First-principles data

According to harmonic transition-state theory on optB88-vdW//rev-vdW-DF2, the reaction IrF₆* + H* → IrF₅* + HF* on Ir(211) precovered with 5.5 H per nm² (in-plane cell area 1.09 nm²) (remark: the same calculation in rev-vdW-DF2 missed its lab check on clean surfaces' barriers; only an estimate, as no saddle converged; may be too fast, as any rise to the separated fragments isn't counted) has a log10(kf/s⁻¹) at 200 °C, per site at unit coverages of 4.7, a log10(kf/s⁻¹) at 300 °C, per site at unit coverages of 6.3 and a log10(kf/s⁻¹) at 400 °C, per site at unit coverages of 7.4. According to harmonic transition-state theory on r2SCAN+rVV10//rev-vdW-DF2, the reaction RuF₅* + B* → RuF₄* + BF* on Ru(0001) precovered with 23.6 B per nm² (in-plane cell area 1.02 nm²) (remark: the same calculation in rev-vdW-DF2 missed its lab check on clean surfaces' barriers; the surface itself rearranges; the layer rearranges into a higher form than its reference, and a lower one may exist; an adsorbed state may be short-lived; it may split as it lands; the layer has a lower arrangement that the search missed; the search may have missed a lower arrangement of the layer; only an estimate, as no saddle converged; may be too fast, as any rise to the separated fragments isn't counted) has a log10(kf/s⁻¹) at 200 °C, per site at unit coverages of 13.0, a log10(kf/s⁻¹) at 300 °C, per site at unit coverages of 13.1 and a log10(kf/s⁻¹) at 400 °C, per site at unit coverages of 13.1. According to harmonic transition-state theory on RPBE//rev-vdW-DF2, Rh(Me-amd)(CO)₂* → Rh(CH₃NC(CH₃)NCH₂)(CO)₂* + H* on Rh(111) with 10.2 Si nm⁻² preadsorbed (1.57 nm² cell, Me-amd: N,N'-dimethylacetamidinate) (remark: the surface itself rearranges; may be too fast, as any rise to the separated fragments isn't counted) has a 200 °C forward rate constant, log10(k/s⁻¹) of -2.2, a 300 °C forward rate constant, log10(k/s⁻¹) of 0.4 and a 400 °C forward rate constant, log10(k/s⁻¹) of 2.3. According to harmonic transition-state theory on r2SCAN+rVV10//rev-vdW-DF2, the reaction CH3C(CH2)N* → CH3C(CH)N* + H* on Ni/Si-terminated NiSi(010) (axes b < a < c) (remark: the same calculation in rev-vdW-DF2 missed its lab check on barriers) has a 200 °C forward rate constant, log10(k/s⁻¹) of 1.0, a 300 °C forward rate constant, log10(k/s⁻¹) of 3.2, a 400 °C forward rate constant, log10(k/s⁻¹) of 4.7 and a log10 of the reverse rate constant in s⁻¹ at 300 °C, per site at unit coverages of 2.6. According to harmonic transition-state theory on RPBE//rev-vdW-DF2, the reaction Ru(dmbd)(CO)3* → Ru(dmbd)(CO)2* + CO* on Al-terminated RuAl(100) precovered with 1.9 CH3CH(CH2)CH3 per nm² (1.61 nm² cell, dmbd: 2,3-dimethylbutadiene) (remark: the saddle has no imaginary mode on a rigid slab; may be too fast, as any rise to the separated fragments isn't counted; the reactant is unbound in this method, so this means little) has a 200 °C forward rate constant, log10(k/s⁻¹) of 5.2, a 300 °C forward rate constant, log10(k/s⁻¹) of 6.5 and a 400 °C forward rate constant, log10(k/s⁻¹) of 7.4. At the harmonic transition-state theory on rev-vdW-DF2 level, the reaction AlH3(N(CH3)3)* → AlH2(N(CH3)3)* + H* on Al/Rh-terminated RhAl(110) precovered with 3.0 CH2CHCH2 per nm² (in-plane cell area 1.01 nm²) (remark: this method missed its lab check on clean surfaces' barriers; may be too fast, as any rise to the separated fragments isn't counted) shows a 200 °C forward rate constant, log10(k/s⁻¹) of 11.0, a 300 °C forward rate constant, log10(k/s⁻¹) of 11.3, a 400 °C forward rate constant, log10(k/s⁻¹) of 11.6 and a decadic logarithm of the reactive sticking coefficient at 300 °C in the absence of blocking by the layer of 0.0. At the harmonic transition-state theory on RPBE//rev-vdW-DF2 level, the elementary step Mo(CH₃)Cl₃* + H* → MoCl₃* + CH₄* on Mo(111) (remark: only an estimate, as no saddle converged; further bonds break past the saddle) shows a log10(kf/s⁻¹) at 200 °C, per site at unit coverages of 7.4, a log10(kf/s⁻¹) at 300 °C, per site at unit coverages of 8.6, a log10(kf/s⁻¹) at 400 °C, per site at unit coverages of 9.4 and a log10 of the reverse rate constant in s⁻¹ at 300 °C, per site at unit coverages of -0.4. According to harmonic transition-state theory on optB88-vdW//rev-vdW-DF2, hydrogen transfer from CH₂CCHCCH* to the Sc/Si-terminated ScSi(010) surface (c < a < b axis convention) to give CH₂CCHCC* and H* (remark: the same calculation in rev-vdW-DF2 missed its lab check on barriers) has a 200 °C forward rate constant, log10(k/s⁻¹) of -0.5, a 300 °C forward rate constant, log10(k/s⁻¹) of 2.0, a 400 °C forward rate constant, log10(k/s⁻¹) of 3.8, a log10 of the reverse rate constant in s⁻¹ at 300 °C, per site at unit coverages of 4.1 and a log10 of the fraction of gas-phase collisions with the surface that lead to reaction at 300 °C of 0.0. At the harmonic transition-state theory on optB88-vdW//rev-vdW-DF2 level, the reaction Al(CH3CH(CH2)CH3)* + H* → Al* + CH3CH(CH3)CH3* on Al/Cu-terminated η2-CuAl(001) (axes b < c < a) (remark: the same calculation in rev-vdW-DF2 missed its lab check on barriers; a lower minimum lies just before the saddle) shows a log10(kf/s⁻¹) at 200 °C, per site at unit coverages of -2.0, a log10(kf/s⁻¹) at 300 °C, per site at unit coverages of 0.6 and a log10(kf/s⁻¹) at 400 °C, per site at unit coverages of 2.4. According to harmonic transition-state theory on r2SCAN+rVV10//rev-vdW-DF2, the reaction NH3* + Br* → NH2* + HBr* on Mo/Si-terminated tetragonal MoSi2(110) (remark: the same calculation in rev-vdW-DF2 missed its lab check on barriers) has a log10(kf/s⁻¹) at 200 °C, per site at unit coverages of -4.3, a log10(kf/s⁻¹) at 300 °C, per site at unit coverages of -1.5, a log10(kf/s⁻¹) at 400 °C, per site at unit coverages of 0.4 and a log10 of the reverse rate constant in s⁻¹ at 300 °C, per site at unit coverages of 10.1. At the harmonic transition-state theory on r2SCAN+rVV10//rev-vdW-DF2 level, the elementary step CH₃CH* + * → CH₃* + CH* on Al-terminated Ni₂Al₃(10-11) (remark: the same calculation in rev-vdW-DF2 missed its lab check on barriers) shows a 200 °C forward rate constant, log10(k/s⁻¹) of -1.2, a 300 °C forward rate constant, log10(k/s⁻¹) of 1.5, a 400 °C forward rate constant, log10(k/s⁻¹) of 3.3 and a log10 of the reverse rate constant in s⁻¹ at 300 °C, per site at unit coverages of -11.2. According to harmonic transition-state theory on optB88-vdW//rev-vdW-DF2, the reaction Ni(EtCp)* + H* → Ni* + EtCpH* on Al-terminated NiAl(100) (EtCpH: 1-ethylcyclopentadiene) (remark: the same calculation in rev-vdW-DF2 missed its lab check on barriers; the saddle is only one stage's, and another may be higher; DFT didn't follow the whole path; the saddle is mainly another motion than the bond's breaking) has a log10(kf/s⁻¹) at 200 °C, per site at unit coverages of -7.7, a log10(kf/s⁻¹) at 300 °C, per site at unit coverages of -4.4, a log10(kf/s⁻¹) at 400 °C, per site at unit coverages of -2.2 and a log10 of the reverse rate constant in s⁻¹ at 300 °C, per site at unit coverages of -1.8.